Simulation summary

amorphous SiO₂ film surface with an areal OH density of 4.1/nm², (cyclopentadienyl)tris(dimethylamido)zirconium adsorbed on a full inhibitor layer of (dimethylamino)trimethylsilane (bound by SiMe3(NMe2) + H* → SiC3H9* + C2H7N; 2.8 per nm²), less one molecule per cell,, supercell area of 1.45 nm² by ωB97M-V//r2SCAN+rVV10 (remark: not checked against measurements; one patch of a glass that a learned potential made; the slab has a lower form) => energy change on adsorption of the intact molecule (negative if bound) -0.83 eV